Calculated properties

Formula & Case & Theory & Remark & Orders of magnitude in uptake-rate ratio, oxidized TiN over SiO2, at 150 °C & Orders of magnitude in uptake-rate ratio, oxidized TiN over SiO2, at 250 °C & Orders of magnitude in uptake-rate ratio, oxidized TiN over SiO2, at 350 °C \\
\hline
TiN(111) with a monolayer of O occupying the next N sites and an H:O ratio of 1:3 in that layer, versus amorphous SiO2 with 4.1 OH per nm² & initial uptake of methoxo(methyl)bis(methylcyclopentadienyl)hafnium with no inhibitor, at 10 Pa precursor & transition-state theory on rev-vdW-DF2//r²SCAN+rVV10 (no better than guessing on published processes) & this method missed its lab check on sticking probabilities; first steps on ideal surfaces, not a film's selectivity; one patch of a glass that a learned potential made; the reference surface relaxed to a lower form; the slab has a lower form; this approach missed its lab check on selectivity; uptake on oxidised TiN may be too low & -5.8 & -5.3 & -4.5 \\